Ni4Rh (I4/mmm), (110) surface, 7.2 Å film; r²SCAN; work function 4.90 eV
Cu8Ge (I4/mmm), (100) surface, 3.8 Å film; r²SCAN; work function 4.16 eV
In2CuNi2, film with its surfaces parallel to the (11-20) planes, about 8 Å thick (on the ordered crystal's own axes), with Al for the outermost In; r²SCAN; work function 4.51 eV
In2Sc3Mg (P4/mmm), (110) surface, 10.0 Å film; HSE06; work function 4.12 eV
MgY4Te5 (I4/m), (001) surface, 9.1 Å film; GGA-PBEsol; work function 2.91 eV
W4V5Nb (P4/mmm), (110) surface, 6.5 Å film; MS-B86bl; work function 4.71 eV
V2TiC (Cmcm), (010) surface, 4.3 Å film; rMS-RPBEl; work function 3.76 eV
TiNbAu (P4/nmm), (100) surface, 8.3 Å film; rMS-RPBEl; work function 3.60 eV
La8Zn (I4/mmm), (110) surface, 15.1 Å film; HSEsol; work function 2.91 eV
C40 niobium disilicide (P6222), (0001) surface, 13.1 Å film; r²SCAN+rVV10; work function 4.11 eV; vs measured: NbSi2 (P6222): work function 4.18 eV (298 K)
InZnMg3 (C2/m), (100) surface, 10.0 Å film; LDA; work function 3.72 eV
AlCo2Ru (Fm-3m), (110) surface, 6.1 Å film; r²SCAN (remark: doubtful); work function 4.82 eV
RhMnCaP2 (I-4m2), (100) surface, 7.9 Å film; GGA-PBEsol (remark: doubtful); work function 3.99 eV
ordered PdGe0.5Si0.5 (P4mm), (110) surface, 4.8 Å film; HSE06; work function 4.77 eV
Ti2CoCu (Fm-3m), (110) surface, 8.4 Å film; r²SCAN; work function 4.15 eV
NiFeTe, 2D form; HSE06 (remark: doubtful: the cell's symmetry or starting geometry may have kept it from a lower structure); work function 4.62 eV
AuPd8 (I4/mmm), (100) surface, 8.3 Å film; GGA-PBEsol; work function 4.87 eV
Al6Cu3Co (P3m1), (11-20) surface, 4.1 Å film; r²SCAN; work function 4.63 eV
Ni6RhZr2 (C2/m), (001) surface, 12.0 Å film; r²SCAN; work function 4.85 eV
AuPt2 (I4/mmm), (100) surface, 4.2 Å film; v2-sregTM; work function 5.17 eV
GaZnTi (P-6m2), (11-20) surface, 4.2 Å film; r²SCAN; work function 4.73 eV
TlHg (Pm-3m), (110) surface, 10.6 Å film; r²SCAN (remark: doubtful); work function 3.72 eV
Ir3Ba2O8 (C2/m), (110) surface, 5.6 Å film; r²SCAN+D3(BJ)-ATM; work function 3.22 eV
BiInAuNi3 (P3m1), (11-20) surface, 8.8 Å film; HSE06; work function 4.44 eV
FeRhSe2 (P-4m2), sheet, 1 layer; LDA; work function 4.26 eV
Ti5AuIn4 (P4/mmm), (110) surface, 8.3 Å film; r²SCAN; work function 4.16 eV
Fe3Al2B2 (Cmmm), (100) surface, 5.8 Å film; r²SCAN (remark: doubtful: the cells may differ in a second way, such as a distortion that only some of them made, so their differences needn't come from the stated change); work function 4.20 eV
La3GeS2 (Immm), (100) surface, 8.5 Å film; r²SCAN+rVV10; work function 2.74 eV
MoV4 (R-3m), (0001) surface, 17.4 Å film; r²SCAN-L; work function 3.82 eV
Zn4Cu2Y3 (C2/m), (001) surface, 22.7 Å film; HSE06; work function 3.09 eV
AlPt5 (P-62m), (10-10) surface, 12.4 Å film; r²SCAN+SOC; work function 5.28 eV
SnAuBa (P-6m2), (11-20) surface, 4.9 Å film; r²SCAN; work function 3.52 eV